At the HSE level, ScSbO4 (I-4m2, tetragonal) shows a calculated smallest direct gap of 4.95 eV.